Computed values

| Formula | System | Method | Remark | Result |
|---|---|---|---|---|
| pristine W(110) | reaction Hf(NMe2)4 → C8H23HfN4* + H* (by C-H scission; Hf(NMe2)4 = tetrakis(dimethylamido)hafnium) at a full inhibitor layer of ethanethiol (bound by EtSH → C2H5S* + ½ H2; 6.1 per nm²), 1.48 nm² slab cell, gas phase at 10 Pa | transition-state theory on r2SCAN+rVV10 | not checked against measurements; assumes that the H is carried off; other bonds change too; the inhibitors move aside, over an unknown barrier; with estimated vibrations | log10 of the net rate per site in s⁻¹ at 150 °C, ignoring competing reactions -26.2; log10 of the net rate per site in s⁻¹ at 250 °C, ignoring competing reactions -22.5; log10 of the net rate per site in s⁻¹ at 350 °C, ignoring competing reactions -19.9 |
| pristine Ru(0001) | reaction MoO2Cl2 → MoO2Cl2* (between the inhibitors) at a full inhibitor layer of ethanol (bound by EtOH → C2H5O* + ½ H2; 5.7 per nm²), less one molecule per cell,, 1.57 nm² slab cell, gas phase at 10 Pa | transition-state theory on optB88-vdW//r2SCAN+rVV10 | not checked against measurements; from a constrained structure, not a true saddle; the adsorbed precursor is ionized, so this holds only at about one per cell; the inhibitors move aside, over an unknown barrier; the product can fall back, so it assumes a further step that takes 1 s; the top may be a constrained point on the way into the layer; with estimated vibrations | log10 of the net rate per site in s⁻¹ at 250 °C, ignoring competing reactions 4.2; log10 of the net rate per site in s⁻¹ at 400 °C, ignoring competing reactions 1.6; log10 of the net rate per site in s⁻¹ at 550 °C, ignoring competing reactions -1.1 |
| non-crystalline Si3N4 with 4.3 surface NH2 and 4.3 surface NH per square nanometer | reaction [C2H2N3]* + Hf(NMe2)4 → NMe2* + [C2H2N3]Hf(NMe2)3 (Hf(NMe2)4 = tetrakis(dimethylamido)hafnium) at a full inhibitor layer of 1,2,4-triazole (bound by triazole + NH2* → C2H2N3* + NH3; 3.4 per nm²), less one molecule per cell,, 1.16 nm² slab cell, gas phase at 10 Pa | transition-state theory on optB88-vdW//r2SCAN+rVV10 | not checked against measurements; its edge-sharing tetrahedra may be unusually reactive; one patch of a glass that a learned potential made; the slab has a lower form; with estimated vibrations | log10 of the net rate per site in s⁻¹ at 150 °C, ignoring competing reactions -12.4; log10 of the net rate per site in s⁻¹ at 250 °C, ignoring competing reactions -11.1; log10 of the net rate per site in s⁻¹ at 350 °C, ignoring competing reactions -10.1 |
| amorphous SiO2 film surface with an areal OH density of 4.1/nm² | reaction O-H* + MoCl5 → O-MoCl4* + HCl at a full inhibitor layer of (dimethylamino)trimethylsilane (bound by SiMe3(NMe2) + H* → SiC3H9* + C2H7N; 2.8 per nm²), less one molecule per cell,, 1.45 nm² slab cell, gas phase at 10 Pa | transition-state theory on rev-vdW-DF2//r2SCAN+rVV10 | not checked against measurements; one patch of a glass that a learned potential made; the slab has a lower form; with estimated vibrations | log10 of the net rate per site in s⁻¹ at 250 °C, ignoring competing reactions -4.3; log10 of the net rate per site in s⁻¹ at 400 °C, ignoring competing reactions -3.5; log10 of the net rate per site in s⁻¹ at 550 °C, ignoring competing reactions -3.0 |
| pristine Cu(111) | reaction [C5H4N]* + Ru(EtCp)2 → EtCp* + [C5H4N]Ru(EtCp)* (Ru(EtCp)2 = bis(ethylcyclopentadienyl)ruthenium) at a full inhibitor layer of pyridine (bound by pyridine → C5H4N* + ½ H2; 4.7 per nm²), 1.48 nm² slab cell, gas phase at 10 Pa | transition-state theory on rev-vdW-DF2//r2SCAN+rVV10 | not checked against measurements; from a constrained structure, not a true saddle; the final products' energy is unknown; with estimated vibrations | log10 of the net rate per site in s⁻¹ at 150 °C, ignoring competing reactions -70.5; log10 of the net rate per site in s⁻¹ at 250 °C, ignoring competing reactions -57.1; log10 of the net rate per site in s⁻¹ at 350 °C, ignoring competing reactions -48.0 |
| amorphous Al2O3 film surface with an areal OH density of 7.2/nm² | reaction O-H* + Hf(MeCp)2Me(OMe) → O-Hf(MeCp)2(OMe)* + CH4 (Hf(MeCp)2Me(OMe) = methoxo(methyl)bis(methylcyclopentadienyl)hafnium), 2.22 nm² slab cell, gas phase at 10 Pa | transition-state theory on rev-vdW-DF2//r2SCAN+rVV10 | this method missed its lab check on sticking probabilities; includes a rearrangement of the surface; one patch of a glass that a learned potential made; the slab has a lower form | log10 of the net rate per site in s⁻¹ at 150 °C, ignoring competing reactions 0.8; log10 of the net rate per site in s⁻¹ at 250 °C, ignoring competing reactions -0.4; log10 of the net rate per site in s⁻¹ at 350 °C, ignoring competing reactions -1.2; log10 of the net rate per site in s⁻¹ at 450 °C, ignoring competing reactions -1.8 |
| clean TiN(100) surface | reaction MoO2Cl2 → MoO2Cl2* (between the inhibitors) at a full inhibitor layer of aniline (bound by aniline → C6H6N* + ½ H2; 4.5 per nm²), 1.78 nm² slab cell, gas phase at 10 Pa | transition-state theory on r2SCAN+rVV10 | not checked against measurements; from a constrained structure, not a true saddle; its electronic state is in doubt; the top may be a constrained point on the way into the layer; with estimated vibrations | log10 of the net rate per site in s⁻¹ at 250 °C, ignoring competing reactions -8.6; log10 of the net rate per site in s⁻¹ at 400 °C, ignoring competing reactions -6.8; log10 of the net rate per site in s⁻¹ at 550 °C, ignoring competing reactions -5.6 |
| amorphous HfO2 film surface with an areal OH density of 6.7/nm² | reaction O-H* + PCl3 → O-PCl2* + HCl, 1.19 nm² slab cell, gas phase at 10 Pa | transition-state theory on optB88-vdW//r2SCAN+rVV10 | r2SCAN+rVV10 missed its lab check on sticking probabilities; one patch of a glass that a learned potential made; other bonds change too; the adsorbed product is no minimum; with estimated vibrations | log10 of the net rate per site in s⁻¹ at 150 °C, ignoring competing reactions 1.9; log10 of the net rate per site in s⁻¹ at 250 °C, ignoring competing reactions 1.3; log10 of the net rate per site in s⁻¹ at 350 °C, ignoring competing reactions 0.9; log10 of the net rate per site in s⁻¹ at 450 °C, ignoring competing reactions 0.6 |